Calculations on orthorhombic Cu2SnTe3 (copper tin telluride) [#44] (under 1.5 GPa pressure) with r²SCAN yield a first-shell Te bond distance (max.) of 2.843 Å and a ΔV/V of -2.712 %.